First-principles data

formula	case	theory	remark	result
bare ruthenium(0001)	reaction MoCl5 → MoCl4* + Cl* at a full inhibitor layer of (dimethylamino)trimethylsilane (bound by SiMe3(NMe2) → SiC5H14N* + ½ H2; 1.9 per nm²), less one molecule per cell,, 1.57 nm² supercell	rev-vdW-DF2//r2SCAN+rVV10	not checked against measurements; its electronic state is in doubt; other bonds change too	energy change of reaction from isolated reactants to adsorbed products -5.57 eV
SiCl3CH3* → CH3* + SiCl3* on Si-terminated IrSi(011) (lattice parameters b < a < c)	-	rev-vdW-DF2	not checked against measurements	surface reaction energy ΔE, each adsorbate in its own cell -1.32 eV